Computed values

Task: estimate the rev-vdW-DF2//r²SCAN+rVV10 result for the reaction O-Hf(NEtMe)3* + H2Se → O-Hf(NEtMe)2(SeH)* + HNEtMe (co-reactant's ligand exchange; following O-H* + Hf(NEtMe)4 → O-Hf(NEtMe)3* + HNEtMe; the grafted Hf is bonded to one O and one OH of the surface) on alpha-cristobalite SiO₂ (101) surface, single silanol coverage 4.9 /nm² (surface supercell of 1.63 nm²) (remark: not checked against measurements).
Answer: adsorption energy before reaction (negative if bound) -0.42 eV and reaction energy ΔE, separated reactants → separated products, at the most favorable site found -0.53 eV

Task: estimate the HSE06-D3(BJ)//r²SCAN+rVV10 with a ωB97M-V cluster correction result for the etch step (*Si)2(*SiH)Si(NH2) + HF(g) → (*Si)2SiF(NH2) + *SiH2 (HF breaking the Si-Si dimer bond) on Si(100)-(2×1), with one H on each dimer atom (1.18 nm² cell) (remark: not checked against measurements).
Answer: reactant adsorption energy (negative if bound) -0.49 eV and product energy relative to the separated reactants -1.61 eV

Q: What does RPBE//r²SCAN+rVV10 give for the ligand transfer O* + Hhfac → O-H* + hfac*, which hands hfac to a top Ti atom (originally bonded to 5 O) on bare anatase TiO2(101) (1.55 nm² cell) (remark: not checked against measurements)?
A: The adsorption energy before reaction (negative if bound) is 0.46 eV, the reaction energy relative to the separated reactants is 0.57 eV and the reaction energy (from the separated reactants to the product, in the surface's lowest form found) is 0.14 eV.

Task: estimate the HSE06-D3(BJ)//r²SCAN+rVV10 result for the reaction SiH4(g) + H* → SiH3* + H2(g) (exchange with a surface group; the molecule's Si atom gives one of its own H atoms to the leaving group, and takes the surface's) at a surface Si atom on H-covered (0001) face of 4H-SiC (surface supercell of 0.98 nm²) (remark: not checked against measurements).
Answer: adsorption energy before reaction (negative if bound) -0.21 eV, overall reaction energy, from separated reactants to separated products 1.66 eV, reaction energy excluding product desorption (separated reactants to adsorbed products) 1.60 eV and desorption energy of the volatile product 0.06 eV